First-principles data

Within SevenNet-0 (machine-learned potential), ordered In0.5Ga0.5AlO3 [Cm] is found to have a formation energy of -2.3 eV/atom.